DFT results

Formula & Symmetry & Case & Method & Result \\
\hline
HfTaSn & I4/mmm & (101) surface, ending in half a plane of Sn over Hf & r2SCAN & WF 4.23 eV \\
(001)-oriented C14H10AgN5O3S2 surface & P2/c, no. 13 & outermost layer H, subsurface N, from the bulk band edges & HSE06 & E_vac − E_VBM 6.19 eV \\